Calculated properties

[DFT (r2SCAN)] amorphous InGaZnO4 of low density (5.24 g/cm³), O atom (bonded to 3 In; 3.59 Å from the defect) at an O vacancy holding two H (charge +2; as one H on metal and a hydroxyl; the missing O was bonded to 2 Ga and 1 Zn; nearest metals Ga at 1.8 Å, Zn at 2.0 Å, Ga at 2.7 Å, Zn at 3.1 Å and Zn at 3.6 Å) (remark: not checked against measurements; a learned potential made the glass; without the cell's charged background, about 0.2 eV higher per unit of positive charge; with the core hole its sign may differ): O 1s XPS binding energy shift (initial-state approximation) referenced to the mean of all O sites in the defect-free film = -0.07 eV, initial-state O 1s core-level shift (CLS) from the same atom's binding energy in the pristine structure = -0.01 eV